DFT results

## K2MgO2 (Ibam)
r2SCAN results
density ρ: 2.65 g/cm^3
ΔE vs. competing phases: 11 meV per atom
cohesive energy: 3.71 eV atom⁻¹

## Na7AuSc6O14 (P-1)
r2SCAN results
density ρ: 4.24 g/cm^3
ΔE vs. competing phases: 38 meV per atom

## CuNbCl6 (Cm)
r2SCAN+rVV10 results
density ρ: 3.23 g/cm^3
ΔE vs. competing phases: 1 meV per atom
cohesive energy: 3.69 eV atom⁻¹

## Li3AgCl4 (P-43m)
r2SCAN results
density ρ: 2.55 g/cm^3
ΔE vs. competing phases: 19 meV per atom

## BN (F-43m)
r2SCAN+rVV10 results
density ρ: 3.51 g/cm^3
ΔE vs. competing phases: 23 meV per atom
cohesive energy: 6.94 eV atom⁻¹
measured: density = 3.45 g/cm³ (cubic (borazon), single crystal), cohesive energy = 309 kcal/mol (cubic, four-coordinate structure)

## CaLaGaGeN4 (I-4), spin-unpolarized
r2SCAN results
density ρ: 5.63 g/cm^3
cohesive energy: 4.87 eV atom⁻¹

## Rb2MgO2 (Ibam)
r2SCAN results
density ρ: 3.98 g/cm^3
ΔE vs. competing phases: 3 meV per atom
cohesive energy: 3.60 eV atom⁻¹

## CrB-type ThIr
PBEsol results
density ρ: 15.51 g/cm^3
DOS(EF): 0.62 per eV per atom

## Cs2SrF4 (I4/mmm)
r2SCAN+rVV10 results
density ρ: 4.36 g/cm^3
cohesive energy: 4.48 eV atom⁻¹

## HfVAs (I4/mmm)
r2SCAN results
density ρ: 10.39 g/cm^3
cohesive energy: 5.50 eV atom⁻¹

## K2PtS2 (Immm)
r2SCAN+rVV10 results
density ρ: 4.75 g/cm^3
cohesive energy: 3.93 eV atom⁻¹

## Ba7Al10 (R-3m)
PBE results
density ρ: 3.92 g/cm^3
ΔE vs. competing phases: -4 meV per atom
cohesive energy: 3.04 eV atom⁻¹
DOS(EF): 0.36 per eV per atom

## gamma-AlO(OH) (Cmc2_1)
r2SCAN results
density ρ: 3.11 g/cm^3
ΔE vs. competing phases: 6 meV per atom
cohesive energy: 5.39 eV atom⁻¹
measured: AlO(OH) (diaspore, Pnma): density = 3.4 g/cm³

## YHS (P-6m2)
r2SCAN+D4 results
density ρ: 4.50 g/cm^3

## β-VO(PO4)
r2SCAN+rVV10 results
density ρ: 3.33 g/cm^3
ΔE vs. competing phases: 6 meV per atom
cohesive energy: 5.72 eV atom⁻¹

## KBICl3 (Cm)
r2SCAN+rVV10 results
density ρ: 2.71 g/cm^3
ΔE vs. competing phases: 20 meV per atom
cohesive energy: 3.44 eV atom⁻¹

## U2RhHg2 (I4/mmm)
r2SCAN results
density ρ: 14.41 g/cm^3
ΔE vs. competing phases: 145 meV per atom
cohesive energy: 3.65 eV atom⁻¹
DOS(EF): 1.07 per eV per atom

## CsNdTi2O6 (P4/mmm)
PBEsol results
density ρ: 4.97 g/cm^3

## KAuF6 (R-3)
r2SCAN results
density ρ: 4.98 g/cm^3
ΔE vs. competing phases: -124 meV per atom
cohesive energy: 2.89 eV atom⁻¹

## Ca3Cu4Ge4 (Immm)
PBEsol results
density ρ: 5.71 g/cm^3
DOS(EF): 0.46 per eV per atom

## Bi2MnO6 (P312)
r2SCAN results
density ρ: 7.92 g/cm^3
ΔE vs. competing phases: 51 meV per atom
cohesive energy: 4.14 eV atom⁻¹

## tetragonal MoSi2
r2SCAN results
density ρ: 6.30 g/cm^3
ΔE vs. competing phases: -147 meV per atom
cohesive energy: 5.45 eV atom⁻¹
DOS(EF): 0.07 per eV per atom
measured: density = 6.3 g/cm³ (tetragonal C11, directly measured)

## cubic LaCoO3 (Pm-3m)
r2SCAN+U results
density ρ: 7.48 g/cm^3
ΔE vs. competing phases: 42 meV per atom
measured: LaCoO3 (R-3c): density = 7280 kg/m³ (298 K, from lattice constants)

## LiBa3P (P-6m2)
r2SCAN results
density ρ: 3.49 g/cm^3
cohesive energy: 2.81 eV atom⁻¹